AgCuZnSnTe4 (space group I-4), (103) surface / r2SCAN+rVV10 / surface energy: 0.5 J/m2
Cr2GaC MAX phase (space group P63/mmc), (10-10) surface / GGA-PBEsol / surface energy: 2.0 J/m2